First-principles data

r2SCAN+rVV10 predicts that a Cl atom (bonded to 3 Mo of the surface) of reacted HCl (split into Cl (on Mo) and H (on Mo)) on bare Mo(110) (coverage 0.89 per nm²) (remark: other products may be lower) has a minimum Cl–Mo bond distance to the substrate of 2.50 angstrom, a longest Cl–Mo(surf) bond length of 2.57 angstrom and a vertical offset Δz from the highest non-H atom of the pre-adsorption surface of 1.9 angstrom.